Computed values

LaLi2NaP2(10-10) surface (P-3m1, No. 164), 11.1 Å film by DFT-PBEsol -> CBM depth below vacuum 3.32 eV
GeLa2MoO8 (I-4, No. 82), In incorporated on the Ge sublattice (In_Ge), 1 in 5 by r2SCAN+rVV10 -> ΔE_sub 2.99 eV
HfTe2Cl2 (C2/m), (110) surface, 10.7 Å film by MS-PBEl (remark: doubtful) -> electronic density of states near the Fermi level (within about 0.2 eV) 0.300 states/eV per atom
ordered Sn0.5Ge0.1Si0.4 (Cm, No. 8) by DFT-HSE06 -> computed largest Eg near the Fermi energy 0.845 eV, computed HOMO-LUMO gap 0.845 eV
monoclinic LaO4P, neutral O-site vacancy (V_O) (site 3 of 4), 24-atom cell, from the pure elements by DFT-HSE06 (remark: doubtful: it includes the strain energy of another functional's geometry) -> defect formation energy 4.96 eV
CN2Nd2O2(10-11) surface (P-3m1, No. 164), 6.2 Å film by DFT-PBEsol -> ⟨dNN⟩ 1.773 Å, extent of the slab's atomic coordinates along the surface normal 4.330 Å, minimum interatomic distance 1.207 Å
Ge4Si3Sn5 (Cm, No. 8), neutral Si-on-Sn antisite defect (Si_Sn) (next to 1 Ge, 1 Si and 2 Sn), 36-atom cell by DFT-HSE06 -> electronic density of states near the Fermi level (within about 0.4 eV) 0.053 states/eV per atom
MgSnCoF6 (P312) by r2SCAN+rVV10 -> net spin moment 0.33 μ_B/atom
ordered Hf0.5Ti1.5CN (P4/mmm, No. 123), neutral C-on-N antisite defect (C_N) (next to 6 Ti), 32-atom cell, from the pure elements by DFT-r2SCAN -> defect formation energy 1.62 eV
ordered In0.5Al0.5ScO3 (Cm, No. 8) by DFT (LDA) -> computed energy gap 3.37 eV
pyrite-type N2Si, Ge incorporated on the Si sublattice (Ge_Si), 1 in 8 by DFT-r2SCAN -> unit-cell parameter a 4.471 Å, average distance from the dopant site to its 6 nearest neighbors 1.970 Å, ΔV/V (per-atom volumes) 2.023 %
ordered Ba0.5Sr0.5S6 (C2, No. 5) by DFT (LDA) -> mh* (harmonic average over directions) 0.495 m₀, E_mix (ref. BaS6 and SrS6, both C2/c) -1.167 meV atom⁻¹
Al2Sc3Zn4 (C2/m, No. 12) by DFT-PBEsol -> lowest zone-center optical phonon frequency (negative if imaginary) 63.16 1/cm
GaAl6As7 (I-4m2), neutral As vacancy (site 4 of 4), 28-atom cell, from the pure elements by DFT-HSE06 (remark: doubtful: it includes the strain energy of another functional's geometry) -> defect formation energy 4.23 eV
P5Sb(001) surface (P21/m, No. 11), 5.4 Å film by r2SCAN+SOC -> CBM depth below vacuum 4.42 eV
K2NbO4Rb (I-42m, No. 121) by DFT-HSE06 (remark: doubtful) -> mh* (harmonic average over directions) 3.644 m₀
C2Ge5PSi6Sn2 (P1, No. 1), close pair by DFT-r2SCAN -> electronic density of states near the Fermi level (within about 0.4 eV) 0.145 states/eV per atom
C2Hf3Si (P63/mmc, No. 194) by PET-MAD-S 1.6 (machine-learned potential) -> bulk modulus B 173 GPa
ordered W1.5Mo1.5CrN4 (P3m1, No. 156) by MACE-MPA-0 (machine-learned potential) -> GH 199.2 GPa, VRH-averaged elastic modulus E 517.8 GPa, C11 680.7 GPa, C12 319.8 GPa, C13 260.0 GPa, C33 846.9 GPa
Nb5S4 (I4/m), (101) surface, 12.5 Å film by MS-B86bl -> computed energy gap 0.00 eV
HfS5SeSn2 (Cm, No. 8) by rev-vdW-DF2 -> formation energy -0.84 eV atom⁻¹
AlCoNiRh (I-4m2, No. 119), neutral Rh-site vacancy (V_Rh), 32-atom cell by DFT-PBEsol -> electronic density of states near the Fermi level (within about 0.4 eV) 1.143 states/eV per atom, electron spin polarization in an energy window around EF -43.96 %, cell spin magnetic moment 16.43 μB, maximum spin magnetic moment on a single atom 1.382 μB
CaIrY (F-43m, No. 216) by DFT-PBEsol -> V/N 25.3 Å3/atom
CsZnAs (C2/m), (010) surface, 10.4 Å film by HSE12s -> computed energy gap 1.52 eV
Al2CS (P-4m2), Ge substituting for C, 1 in 8 by DFT (LDA) (remark: doubtful: it includes the strain energy of another functional's geometry) -> ΔE_sub 1.05 eV
ordered OsSi0.5Ge0.5 (P21, No. 4) by DFT-PBEsol (remark: doubtful) -> me* 1.39 m₀
CaCuNa2S4Y (P-42m, No. 111) by DFT-PBEsol -> V/N 24.6 Å3/atom
CoTh, film, in (001) orientation,, about 8 Å thick, with Ir for the outermost Co by DFT-PBEsol -> ⟨dNN⟩ 2.715 Å, vertical height h between the lowest and highest atoms 6.010 Å, nearest-neighbour separation between a substitutional atom and the host film 2.721 Å
AgBr2I(100) surface (C2/m, No. 12), 14.7 Å film by r2SCAN+D4 -> CBM depth below vacuum 5.09 eV
ordered W0.5Mo0.5S1.5Te0.5 (R3m, No. 160), neutral Te-on-Mo antisite defect (Te_Mo), 54-atom cell by HSE06+D3(BJ) (remark: doubtful: the moment doesn't fit the electron count, so bands are partly filled on this k-mesh) -> computed largest Eg near the Fermi energy 0.213 eV, computed HOMO-LUMO gap 0.000 eV, cell spin magnetic moment 1 μB, maximum spin magnetic moment on a single atom 0.187 μB
hexagonal Gd2O2S (P-3m1), (11-20) surface, 5.7 Å film by DFT-r2SCAN -> CBM depth below vacuum 1.96 eV
CoIn2 (Fddd), (010) surface, 4.7 Å film by HSEsol (remark: doubtful) -> workfunction 4.28 eV